Calculated properties

[r2SCAN+rVV10] a-SiO2 with an OH site density of 4.1 sites/nm², reaction [C5H13O2Si]* + Ru(chd)(CO)3 → [C5H13O2Si]Ru(chd)(CO)2* + CO (Ru(chd)(CO)3 = tricarbonyl(1,3-cyclohexadiene)ruthenium) at a full inhibitor layer of trimethoxy(propyl)silane (bound by Si(nPr)(OMe)3 + H* → SiC5H13O2* + CH4O; 2.8 per nm²), slab cell with a surface area of 1.45 nm² (remark: an unconfirmed saddle; one patch of a glass that a learned potential made; the slab has a lower form): transition-state Ru–O distance (reacting atoms) = 2.92 Å, transition-state Ru–C distance (reacting atoms) = 3.03 Å